DFT results

## Hf3Mo2WN6 (R32)
PBEsol results
remark: doubtful: the cell and its end members may not have kept one structure
E_mix (ref. HfWN2 and HfMoN2, both P-6m2): -5.974 meV atom⁻¹